First-principles data

## Cd3Hg3Se5Te (P3m1)
Stillinger-Weber (force field) results
remark: without LO-TO splitting
highest optical phonon frequency at Γ: 251 cm^-1